Calculated properties

* Pd3Pb [Pm-3m]: DFT-r2SCAN density of states N(E) averaged over approximately EF ± 0.2 eV 0.334 states/eV per atom, Fermi-surface average of vF 2.320 10⁵ m/s
* TaNbVN3 [P3m1, #156], biaxially strained by +1.5% in the (0001) plane, cell otherwise fixed: DFT-r2SCAN density of states N(E) averaged over approximately EF ± 0.2 eV 0.093 states/eV per atom, total energy per atom referenced to zero strain 11.09 meV per atom, mean biaxial stress (tension positive) 11.60 GPa
* Hf4Ru5Zn [P4/mmm, #123]: HSE03+SOC density of states N(E) averaged over approximately EF ± 0.2 eV 0.283 states/eV per atom
* IrCo8 [I4/mmm, #139], 16 GPa: DFT-PBEsol density of states N(E) averaged over approximately EF ± 0.2 eV 1.373 states/eV per atom, spin polarisation of the electronic states near the Fermi level -28.46 %, maximum site-projected spin moment 1.494 Bohr magnetons
* BaMgAu [P-62m, #189], +3% [11-20] uniaxial strain: DFT-r2SCAN (remark: doubtful: the cells may differ in a second way, such as a distortion that only some of them made, so their differences needn't come from the stated change) density of states N(E) averaged over approximately EF ± 0.2 eV 0.701 states/eV per atom
* ordered ScSe0.2S0.8 [R-3m, #166]: DFT-PBEsol density of states N(E) averaged over approximately EF ± 0.2 eV 0.546 states/eV per atom, G_VRH 56.99 GPa, aggregate Young's modulus Y (VRH) 144.9 GPa, elastic stiffness coefficient c11 178.8 GPa, elastic stiffness coefficient c12 54.82 GPa, elastic stiffness coefficient c13 83.15 GPa
* FeZn2Al3Ga3 [P-62m]: DFT-r2SCAN density of states N(E) averaged over approximately EF ± 0.2 eV 0.417 states/eV per atom
* KLaNb2O6 [I-42m, #121]: LAK density of states N(E) averaged over approximately EF ± 0.2 eV 0.298 states/eV per atom
* ScHfAu4 [C2/m], +1.5% shear strain between [001] and [010]: DFT-PBEsol density of states N(E) averaged over approximately EF ± 0.2 eV 0.219 states/eV per atom, total energy per atom referenced to zero strain 1.448 meV per atom, shearing stress (τ) 1.716 GPa
* Fe3Co3Pt4 [P3m1, #156]: DFT-HSE06 density of states N(E) averaged over approximately EF ± 0.2 eV 0.329 states/eV per atom, spin polarisation of the electronic states near the Fermi level -21.31 %, maximum site-projected spin moment 3.462 Bohr magnetons
* HfPdNiGa [F-43m, #216]: MS-B86bl density of states N(E) averaged over approximately EF ± 0.2 eV 0.619 states/eV per atom, Fermi-surface average of vF 4.119 10⁵ m/s
* Zr3Se [Cmcm, #63]: GFN1-xTB (tight binding) density of states N(E) averaged over approximately EF ± 0.2 eV 3.001 states/eV per atom
* Co3CuIn2 [P3m1]: optB88-vdW density of states N(E) averaged over approximately EF ± 0.2 eV 1.112 states/eV per atom, spin polarisation of the electronic states near the Fermi level -66.54 %, maximum site-projected spin moment 1.518 Bohr magnetons
* Cr2TaMoC4 [Pmm2, #25], -1.5% [010] uniaxial strain: MS2 density of states N(E) averaged over approximately EF ± 0.2 eV 0.480 states/eV per atom
* MgPd5Al2 [I4/mmm, #139]: DFT-PBEsol (remark: doubtful: the average over energy may be far from the value at the Fermi level itself, and can even change the other way) density of states N(E) averaged over approximately EF ± 0.2 eV 0.343 states/eV per atom
* VPd3 [P63/mmc, #194]: OFR2 density of states N(E) averaged over approximately EF ± 0.2 eV 0.651 states/eV per atom, spin polarisation of the electronic states near the Fermi level 71.96 %, maximum site-projected spin moment 1.097 Bohr magnetons